Crystal	Space group	System	Functional	Result
CoPdCu	P3m1	-	PBE	c-axis unscreened plasma energy 5.577 eV; direction-averaged ρλ 7.420 10⁻¹⁶ Ω m²; ρλ perpendicular to the c-axis 6.774 10⁻¹⁶ Ω m²; ρλ figure of merit for c-axis transport 9.168 10⁻¹⁶ Ω m²
Co2PdNi	R-3m	-2% biaxial strain in the (0001) plane	PBEsol	magnetic moment per atom 1.0 μ_B/atom